At the rev-vdW-DF2//r2SCAN+rVV10 level, the etch step HBr(g) → Br (on 2 La) + H (on 1 OH) (HBr splitting its H-Br bond, starting over La and O) on hydroxylated hexagonal La2O3(0001), with 10.0 OH per nm² (in-plane cell area of 1.20 nm²) (remark: not checked against measurements; other bonds change too; the surface has many forms, and lower ones may exist; the surface is metastable, as it has a lower form) shows an energy of the same dissociation (from the separated reactants to its lowest product found, which may be bonded otherwise than in the equation) of -2.12 eV.